ωB97M-V/SMD//B3LYP-D4 with no outer waters gives [In(SO4)(OH)(H2O)4] dissolved in water (octahedral, singlet, ligand bound by 1 sulfuryl O; ligand, in any protonation state: sulfate) an intrinsic atomic orbital partial charge on indium of 1.62 e, an IAO-derived net charge of bound SO4 of -1.53 e, a mean IAO partial charge on the H₂O ligands of 0.13 e, a hydroxide ligand IAO charge of -0.61 e and an IAO partial charge of the most positively charged hydrogen atom of 0.440 e.